Simulation summary

Q: What does HSE06 give for Fe3Mn3O8 [R-3m]?
A: The HSE06 band gap is 0.00 eV.

Q: What does r2SCAN give for Co4MnY [F-43m]?
A: The max. atomic moment is 3.95 μB, the saturation magnetisation μ_0M_s is 1.40 T, the magnitude of the spin polarization at the Fermi level is 77 % and the ferromagnetic stabilization energy relative to the lowest competing magnetic order is 99 meV per magnetic atom.